| Compound | Case | Theory | Remark | Result |
|---|---|---|---|---|
| α-cristobalite SiO2(101) surface with 4.9 single silanol groups per nm² | Br atom (bonded to Ti; one of 4 alike) of intact adsorbed TiBr4, adsorbed at a surface density of 0.61 × 10¹⁴ per cm² | r²SCAN+rVV10 | - | bond length Br-Ti 2.35 Å; height above the adsorbate-free surface's top heavy atom 2.0 Å |
| bare, unpassivated (001) surface of the C54 polymorph of TiSi2 | Br atom (bonded to Ti of the surface) of reacted HBr (split into Br (on Ti) and H (on Si and Ti)), adsorbed at a surface density of 0.64 × 10¹⁴ per cm² | r²SCAN+rVV10 | the thin slab distorts; the surface is metastable, as it has a lower form; other products may be lower | bond length Br-Ti (to the surface) 2.43 Å; height above the adsorbate-free surface's top heavy atom 2.5 Å |